DFT results

Q: What does RPBE on r2SCAN+rVV10 geometries give for a metal–ferroelectric–metal stack (P4mm PbTiO$_{3}$ (001) film, IrAl (001) electrodes with Ir termination, short-circuited) (16 cation planes thick, ending in TiO2 below and PbO above, CsCl-type IrAl strained to fit the film, abrupt single-domain model) (remark: not checked against measurements; the electrode is strained by up to 8.3%; carriers spilled into the film in r2SCAN+rVV10, so barriers and fields reflect a pinned band edge, not the interface)?
A: The difference between the polarities in the two interfaces' mean electron barrier (polarized up minus down) is 0.47 eV.

Q: What does RPBE on r2SCAN+rVV10 geometries give for the TiN/Al$_{0.67}$Sc$_{0.33}$N/TiN stack in short circuit ((0001)-oriented wurtzite film, Ti-terminated (111) electrodes) (8 cation planes thick, ordered alloy with zigzag chains of the rarer cation, rock-salt TiN strained to fit the film, abrupt single-domain model, with 1/3 N removed for each outermost cation at its top interface) (remark: not checked against measurements; the electrode is strained by up to 5.6%)?
A: The difference between the polarities in the two interfaces' mean electron barrier (polarized up minus down) is -0.48 eV and the energy difference between the polarities (polarized up minus down) is 0.06 J/m².

Task: estimate the PBEsol on r2SCAN+rVV10 geometries result for a short-circuited thin-film capacitor of (001)-oriented P4mm BaTiO$_{3}$ contacted by the SrO planes of two SrRuO$_{3}$(001) electrodes (17 cation planes thick, ending in TiO2, cubic perovskite SrRuO3 strained to fit the film, abrupt single-domain model, with Zr in place of all the outermost cations at its top interface) (remark: not checked against measurements; a band edge is near the Fermi level in r2SCAN+rVV10, so carriers may spill into the film).
Answer: difference between the polarities in the two interfaces' mean electron barrier (polarized up minus down) 0.30 eV

Q: What does RPBE on r2SCAN+rVV10 geometries give for a short-circuited thin-film capacitor of (001)-oriented P4mm PbTiO$_{3}$ contacted by the SrO planes of two SrRuO$_{3}$(001) electrodes (17 cation planes thick, ending in TiO2, cubic perovskite SrRuO3 strained to fit the film, abrupt single-domain model, with Zr in place of all the outermost cations at its top interface) (remark: not checked against measurements; sensitive to spin; a band edge is near the Fermi level in r2SCAN+rVV10, so carriers may spill into the film; carriers spilled into the film in r2SCAN+rVV10, so barriers and fields reflect a pinned band edge, not the interface)?
A: The difference between the polarities in the two interfaces' mean electron barrier (polarized up minus down) is 0.54 eV.

Task: estimate the TASK on r2SCAN+rVV10 geometries result for a w-Al$_{0.67}$Sc$_{0.33}$N(0001) capacitor (Pt(111) electrodes, shorted, V = 0) (8 cation planes thick, ordered alloy with zigzag chains of the rarer cation, fcc Pt strained to fit the film, abrupt single-domain model, with 1/3 N removed and 1/3 O added for each outermost cation at its top interface) (remark: not checked against measurements).
Answer: difference between the polarities in the two interfaces' mean electron barrier (polarized up minus down) -0.52 eV

Task: estimate the LDA on r2SCAN+rVV10 geometries result for a ferroelectric o-phase (Pca21) Hf$_{0.5}$Zr$_{0.5}$O$_{2}$ (001) layer between two grounded Mo (110) contacts (8 cation planes thick, ordered alloy, bcc Mo strained to fit the film, abrupt single-domain model, polarization counted from cubic fluorite, with 1/2 O removed and 1/2 N added for each outermost cation at its top interface) (remark: not checked against measurements).
Answer: difference between the polarities in the two interfaces' mean electron barrier (polarized up minus down) 0.02 eV and energy difference between the polarities (polarized up minus down) -0.17 J/m²

Q: What does LDA on r2SCAN+rVV10 geometries give for a ferroelectric o-phase (Pca21) Hf$_{0.5}$Zr$_{0.5}$O$_{2}$ (001) layer between two grounded W (110) contacts (8 cation planes thick, ordered alloy, bcc W strained to fit the film, abrupt single-domain model, polarization counted from cubic fluorite, with 1/2 O removed and 1/2 F added for each outermost cation at its top interface) (remark: not checked against measurements)?
A: The difference between the polarities in the two interfaces' mean electron barrier (polarized up minus down) is 0.05 eV and the energy difference between the polarities (polarized up minus down) is -0.15 J/m².

Task: estimate the PBEsol on r2SCAN+rVV10 geometries result for a shorted capacitor of tetragonal (P4mm) PbTiO3 (001) between TiN(001) electrodes (16 cation planes thick, ending in TiO2 below and PbO above, rock-salt TiN strained to fit the film, abrupt single-domain model) (remark: not checked against measurements; the electrode is strained by up to 8.1%; sensitive to the k-mesh; carriers spilled into the film in r2SCAN+rVV10, so barriers and fields reflect a pinned band edge, not the interface).
Answer: difference between the polarities in the two interfaces' mean electron barrier (polarized up minus down) 0.08 eV

Q: What does TASK on r2SCAN+rVV10 geometries give for a ferroelectric o-phase (Pca21) Hf$_{0.5}$Zr$_{0.5}$O$_{2}$ (111) layer between two grounded Ru (0001) contacts (6 cation planes thick, ordered alloy, hcp Ru strained to fit the film, abrupt single-domain model, polarization counted from cubic fluorite, with 1/2 O removed and 1/2 N added for each outermost cation at its top interface) (remark: not checked against measurements)?
A: The difference between the polarities in the two interfaces' mean electron barrier (polarized up minus down) is -0.17 eV.